Simulation summary

1. Ti2TaVC2 in Cm: HSE06 formation energy -0.7 eV per atom
2. TaNbMoP3 in R3: r2SCAN formation energy -0.9 eV per atom
3. ScAlIn in F-43m: MS-PBEl formation energy -0.1 eV per atom
4. HgAl2Se2Te2 in C2: PBEsol formation energy -0.5 eV per atom
5. Ca4SbTe2Cl in I4/mmm: r2SCAN formation energy -1.8 eV per atom
6. BaMgHg2Al2 in P-3m1: BEEF-vdW formation energy -0.1 eV per atom
7. ScZr3C in Pm-3m: r2SCAN formation energy -0.4 eV per atom
8. LiCN in Pmmn: r2SCAN formation energy -0.4 eV per atom; vs measured: LiCN (Pnma): formation enthalpy = -121 kJ/mol
9. Ba3MgN2O in P4/mmm: r2SCAN formation energy -1.1 eV per atom
10. IrPt3 in Pm-3m: vdW-DF3-opt1 formation energy 0.1 eV per atom
11. Mg2Zn2STe2Se in Pm: PBEsol+D3(BJ) formation energy -0.7 eV per atom
12. HfCu4Zn in F-43m: LDA (remark: doubtful: it includes the strain energy of another functional's geometry) formation energy -0.2 eV per atom
13. Zr2MoAg in P4/mmm: mBEEF formation energy -0.1 eV per atom
14. Cd4MgSeTe4 in I-4m2: HSE06 formation energy -0.7 eV per atom
15. V2Pd2C in R-3m: r2SCAN formation energy -0.4 eV per atom
16. MoSi2-type FeAl2 in I4/mmm: PBEsol formation energy -0.4 eV per atom; vs measured: FeAl2 (P-1): formation enthalpy = -18.9 kcal/mol (298 K)
17. CaZn3Al in I4mm: optB88-vdW formation energy -0.3 eV per atom
18. ZrFe4Pd in F-43m: r2SCAN formation energy -0.2 eV per atom
19. KSrSb in P63/mmc: r2SCAN formation energy -1.0 eV per atom
20. Cd2Sn3O8 in C2/m: r²SCAN+D3(BJ) (remark: doubtful: it includes the strain energy of another functional's geometry) formation energy -1.7 eV per atom
21. SrCuNiZn2 in Cmcm: MACE-MPA-0 (machine-learned potential) formation energy -0.2 eV per atom
22. Be2Cd2SeS3 in Pm: r2SCAN formation energy -0.9 eV per atom
23. AsTeF in P63mc: r2SCAN formation energy -0.8 eV per atom
24. BaOsAsO6 in P312: GAM (remark: not the ground state) formation energy -1.4 eV per atom